Computed values

Within DFT-r2SCAN, As substituting for Se (site 1 of 2) in In4S3Se2Te (Cm) (1 in 6) (remark: doubtful: it includes the strain energy of another functional's geometry) is found to have a substitution energy of 1.82 eV.
Within DFT-r2SCAN, niobium-site vanadium in trigonal niobium diboride (NbB2) (P-3m1, No. 164) (1/18 substitution) is found to have a substitution energy of 0.23 eV.
Sulfur-site tellurium (Te_{S}) (site 3 of 3) in wurtzite-stannite Cu2HgSiS4 (1/16 substitution) was studied in DFT (LDA) (remark: doubtful: it includes the strain energy of another functional's geometry), where its substitution energy equals 1.31 eV.
Within OFR2, copper-site iron (Fe_{Cu}) in trigonal intermetallic Cu2Al3 (P-3m1, No. 164) (1/12 substitution) (remark: doubtful: it includes the strain energy of another functional's geometry) is found to have a substitution energy of -1.19 eV.
Within r2SCAN+SOC, palladium-site cadmium (Cd_{Pd}) in rhombohedral intermetallic Sc4PdNi2Cu (R-3m, No. 166) (1/4 substitution) (remark: doubtful: it includes the strain energy of another functional's geometry) is found to have a substitution energy of 1.63 eV.
Within DFT-HSE06, titanium-site indium (In_{Ti}) (7-fold site) in monoclinic titanium boride (Ti3B4) (C2/m, No. 12) (1/15 substitution) is found to have a substitution energy of 3.96 eV.
Within vdW-DF2, In substituting for Zn in MgZnGa (P-6m2) (1 in 12) (remark: doubtful: it includes the strain energy of another functional's geometry) is found to have a substitution energy of 0.45 eV.
Within DFT-PBEsol, germanium-site carbon (C_{Ge}) (site 8 of 8) in monoclinic Sn3Ge8Si (Cm, No. 8) (1/24 substitution) (remark: doubtful) is found to have a substitution energy of 2.83 eV.
Within DFT-r2SCAN, tin-site lead (Pb_{Sn}) in cubic intermetallic Ag7Sn (Fm-3m, No. 225) (1/4 substitution) is found to have a substitution energy of 0.40 eV.
Nitrogen-site oxygen (O_{N}) (3-fold site) in hexagonal ditungsten trinitride (1/24 substitution) was studied in rVV10, where its substitution energy equals -3.09 eV.
Sn substituting for Al (next to 1 As and 3 P) in Ga3Al3P5As (P2) (1 in 6) was studied in MS0 (remark: doubtful: it includes the strain energy of another functional's geometry), where its substitution energy equals 2.70 eV.
Within DFT-r2SCAN, gallium-site indium (In_{Ga}) (site 4 of 4) in trigonal Ga4Al2P3Sb3 (P3m1, No. 156) (1/12 substitution) is found to have a substitution energy of -0.12 eV.
Calcium-site strontium (Sr_{Ca}) in monoclinic calcium yttrium scandium selenide (CaYSc2Se4) (P2/m, No. 10) (1/4 substitution) was studied in PET-MAD-S 1.6 (machine-learned potential), where its substitution energy equals 0.11 eV.
Within AM05, Zn substituting for Co in SrCo2Al9 (P6/mmm) (1 in 4) (remark: doubtful: it includes the strain energy of another functional's geometry) is found to have a substitution energy of 2.98 eV.
Within DFT-PBEsol, cadmium-site copper (Cu_{Cd}) (site 1 of 2) in orthorhombic magnesium cadmium telluride (MgCd3Te4) (Amm2, No. 38) (1/12 substitution) is found to have a substitution energy of 1.31 eV.
Zinc-site aluminum (Al_{Zn}) in trigonal magnesium zinc oxide (Mg2ZnO3) (P-3m1, No. 164) (1/4 substitution) was studied in PET-OMat-S (machine-learned potential), where its substitution energy equals -0.75 eV.
Within r2SCAN+SOC, sodium-site strontium (Sr_{Na}) in rhombohedral potassium sodium gold arsenide (KNa2Au3As2) (R-3m, No. 166) (1/8 substitution) (remark: doubtful) is found to have a substitution energy of -0.80 eV.
Indium-site tin (Sn_{In}) (site 3 of 4) in tetragonal In3AsSb2 (P-4m2, No. 115) (1/12 substitution) was studied in SCAN+rVV10 (remark: doubtful: it includes the strain energy of another functional's geometry), where its substitution energy equals 0.82 eV.
Within DFT-PBEsol, aluminum-site germanium (Ge_{Al}) in cubic Laves phase lanthanum dialuminide (1/16 substitution) is found to have a substitution energy of -0.30 eV.
Within PET-OMat-S (machine-learned potential), iodine-site tellurium (Te_{I}) (3-fold site) in orthorhombic strontium iodide (SrI2) (Pbca, No. 61) (1/16 substitution) is found to have a substitution energy of 1.97 eV.
Within DFT-PBEsol, gold-site vanadium in delta-AuSn (1/16 substitution) is found to have a substitution energy of 1.19 eV.
Bi substituting for Ge in pyrite-type GeN2 (Pa-3) (1 in 8) was studied in SOGGA11, where its substitution energy equals 5.08 eV.
Palladium-site nickel (Ni_{Pd}) (next to 2 Bi, 2 Mn and 8 Pd) in tetragonal intermetallic MnPd6Bi (P4/mmm, No. 123) (1/24 substitution) was studied in DFT-PBEsol, where its substitution energy equals 0.56 eV.
Within r2SCAN+rVV10, platinum-site silver (Ag_{Pt}) (next to 8 Nb and 4 Pt) in monoclinic intermetallic Nb2Pt3 (C2/m, No. 12) (1/21 substitution) (remark: doubtful: it includes the strain energy of another functional's geometry) is found to have a substitution energy of 1.89 eV.
Within GAM, scandium-site molybdenum (Mo_{Sc}) (site 3 of 3) in monoclinic scandium sulfide (Sc5S6) (C2/m, No. 12) (1/15 substitution) is found to have a substitution energy of 3.82 eV.
Palladium-site iron (Fe_{Pd}) in MoSi2-type Ti2Pd (1/9 substitution) was studied in AM05 (remark: doubtful: it includes the strain energy of another functional's geometry), where its substitution energy equals 0.86 eV.
Within r2SCAN+D3(BJ)-ATM, niobium-site silver (Ag_{Nb}) in wolframite-type scandium niobate (P2/c, No. 13) (1/4 substitution) is found to have a substitution energy of 12.72 eV.
Within DFT-HSE06, phosphorus-site bismuth (Bi_{P}) in chalcopyrite cadmium germanium phosphide (I-42d, No. 122) (1/16 substitution) (remark: doubtful: it includes the strain energy of another functional's geometry) is found to have a substitution energy of 1.18 eV.
Within DFT-PBEsol, Al substituting for Ga in AuAg4Ga (Amm2) (1 in 6) is found to have a substitution energy of -0.17 eV.
Within PBEsol+D3, indium-site germanium (Ge_{In}) in orthorhombic Mg2InPN4 (Pmn2_1, No. 31) (1/8 substitution) (remark: doubtful: it includes the strain energy of another functional's geometry) is found to have a substitution energy of 1.14 eV.
Within DFT-HSE06, gallium-site lithium (Li_{Ga}) in MAX-phase niobium gallium carbide (1/8 substitution) is found to have a substitution energy of 1.47 eV.
Within MACE-MPA-0 (machine-learned potential), scandium-site tungsten (W_{Sc}) in orthorhombic intermetallic ScNiZn4 (Pmma, No. 51) (1/4 substitution) is found to have a substitution energy of 2.87 eV.